Mg2HfB6 (space group P6/mmm) | r²SCAN | logarithmic mean energy of the phonons that couple in r2SCAN: 52.3 meV | London penetration depth without defects in r2SCAN: 46 nm | coherence length without defects in r2SCAN: 511 nm | spread of the superconducting gap over the Fermi surface in r2SCAN: 472 % | product of λ and the phonons' mean square energy in r2SCAN: 1603 meV²